- anatase-type O2Zr (001), 10.7 Å film: HSE06@PBE VBM depth below vacuum 7.1 eV
- AlCl2CrO2 [Pmm2], Co incorporated on the Cr sublattice, 1 in 4: rev-vdW-DF2 lattice parameter a 3.179 Å, cell parameter along the b axis 3.708 Å, c-axis lattice parameter 7.779 Å, average distance from the impurity site to the 4 nearest atoms 2.067 Å, volumetric strain based on volume per atom -0.631 %